Computed values

Formula	Space group	System	Theory	Remark	Result
RbAu3Si	R3m	(11-20) surface, 17.0 Å film	PBEsol	-	mean nearest-neighbour (NN) spacing 2.584 Å; z_max − z_min of the slab's atomic positions 17.04 Å; minimum nearest-neighbour distance 2.312 Å
FeNb2S6	-	sheet	MS-B86bl	-	near-Fermi-level density of states (DOS, window half-width ≈ 0.4 eV) 0.189 states/eV per atom; electron spin polarization in an energy window around E_F -26.20 %; maximum spin magnetic moment on a single atom 2.295 Bohr magnetons
MnCr2S4	P-1, #2	neutral V_Cr defect, 28 atoms per supercell, pure elements as reference	LDA	doubtful: it includes the strain energy of another functional's geometry	formation enthalpy 1.4 eV
La2Pt6Zn	P-3m1, #164	(0001)-oriented surface, film 18.2 angstroms in thickness	BEEF-vdW	doubtful	work function 5.0 eV